DFT results

Crystal; Symmetry; Case; Functional; Remark; Result; expt.
wurtzite InAs; P63mc; -1% uniaxial strain along [11-20]; r2SCAN; -; "a-axis lattice constant 4.312 Å; lattice constant c 7.094 Å; density 5.555 g/cc; mean distance to the closest neighbouring atom 2.636 Å; minimum distance from As to its nearest neighbors 2.636 Å; longest As–neighbour distance in the first coordination sphere 2.650 Å"; "unstrained InAs (sphalerite, F-43m): density 5.66 g/cm³; unstrained InAs (wurtzite, P63mc): a = 4.274 Å"
LaYTa2O8; P2; (001)-plane biaxial strain: +2.4%, cell clamped out of plane; SevenNet-0+D3(BJ) (machine-learned potential); -; "ΔE vs. the undeformed cell 12.63 meV/atom; mean in-plane stress (negative in compression) 6.042 GPa"; -
Rb3AsSe4; I-43m; -; PBEsol; -; "hole effective mass m_h* harmonically averaged over directions 1.442 m_e; stiffness matrix element C11 29.63 GPa; stiffness matrix element C12 5.48 GPa; stiffness matrix element C44 -3.13 GPa"; -
Y4GaSi3; Cm; -; LDA; doubtful: it includes the strain energy of another functional's geometry; E_form -0.88 eV atom⁻¹; -
FrCs4HBr4; I4/m; +1.5% axial strain in the [100] direction; r2SCAN; -; "ΔE vs. the undeformed cell 0.506 meV/atom; uniaxial stress σ (positive in tension) 0.234 GPa"; -
Cr6S; P-31m; -; r2SCAN; "doubtful; without LO-TO splitting"; maximum zone-center phonon frequency (no LO-TO splitting) 526 cm-1; -
V2HfWS8; Pmm2; -; HSE06+D3(BJ); -; compression modulus 59 GPa; -
LiK2BiI6; R3; -; PET-MAD-S 1.6 (machine-learned potential); -; lowest zone-centre optic mode frequency (negative when imaginary) 27.67 cm-1; -
YScSbAsO8; I-4m2; -; MACE-MPA-0 (machine-learned potential); -; Θ_D (elastic) 482.5 K; -
K2PbSnBi2; P3m1; -; LAK; -; E_form -0.34 eV atom⁻¹; -
SrMg7O8; P3m1; -; optB88-vdW; -; E_form -2.91 eV atom⁻¹; -
Pt2AuZn3; P4/mmm; 4.5 GPa; MACE-MPA-0 (machine-learned potential); -; cell volume per atom 14.6 Å3/atom; -
TiNbAlC; P-3m1; -; optB86b-vdW; -; density of states N(E) averaged over approximately E_F ± 0.2 eV 0.311 states/eV per atom; -
ZrTiW4Mo6; C2/m; -; r2SCAN; -; density of states N(E) averaged over approximately E_F ± 0.4 eV 0.607 states/eV per atom; -
NaRhSe2; R3m; -; WC; -; theoretical E_g^dir 0.575 eV; -
TiZrTa2Si2; I4mm; -; HSE06; without LO-TO splitting; maximum zone-center phonon frequency (no LO-TO splitting) 402 cm-1; -